Crystal; System; Theory; Remark; Result
otherwise hydrogen-covered silicon (001)-(2×1) surface; reaction PH3(g) → PH2* + H* (dissociative adsorption) at the two atoms of one dimer (bare Si and bare Si), 2.36 nm² cell; HSE06-D3(BJ)//r2SCAN+rVV10 with a CCSD(T) cluster correction; not checked against measurements; "adsorption energy before reaction (negative if bound) -1.03 eV; reaction energy (from the separated reactants to the product) -2.47 eV"
α-cristobalite SiO2(101) with 4.9 F per nm²; "etch step (*O)SiF3 + FNO(g) → *ONO + SiF4(g) (FNO breaking the last Si-O back bond; once the site has reacted with 2 HF), 1.63 nm² cell"; rev-vdW-DF2//r2SCAN+rVV10; not checked against measurements; "adsorption energy before reaction (negative if bound) -0.47 eV; reaction energy (from the separated reactants to the separated products) -0.09 eV; reaction energy (from the separated reactants to the separated products, at the best site found) -0.16 eV; reaction energy (from the separated reactants to the adsorbed products, before desorption) -0.30 eV; desorption energy of the gaseous product 0.21 eV"